| compound | symmetry | system | method | result |
|---|---|---|---|---|
| MgGa2SiN4 | Pmn21 | temperature: 300, grain: 20 | r2SCAN | largest eigenvalue of κ_lat (r2SCAN, phonon BTE, T = 300 K) 80.57 W/mK; average lattice thermal conductivity κL at room temperature without isotope scattering (Boltzmann transport equation, r2SCAN) 80.05 W/mK; four-phonon scattering fraction for heat-carrying modes at room temperature from the Boltzmann transport equation with r2SCAN 2.0 %; phonon mean free path at 50% cumulative lattice thermal conductivity at room temperature (BTE, r2SCAN) 450.8 nm; κL along a at room temperature (BTE, r2SCAN) 80.57 W/mK; component of the lattice thermal conductivity tensor along b at room temperature (DFT-r2SCAN, BTE) 71.41 W/mK |
| Tb2Te3 | Fddd | - | r2SCAN | largest eigenvalue of κ_lat (r2SCAN, phonon BTE, T = 300 K) 2.29 W/mK |
| LuSe2 | C2/m | - | r2SCAN | largest eigenvalue of κ_lat (r2SCAN, phonon BTE, T = 300 K) 5.59 W/mK |
| CuCd₂InS₄ | I-42m, #121 | - | r²SCAN+rVV10 | largest eigenvalue of κ_lat (r2SCAN, phonon BTE, T = 300 K) 7.63 W/mK |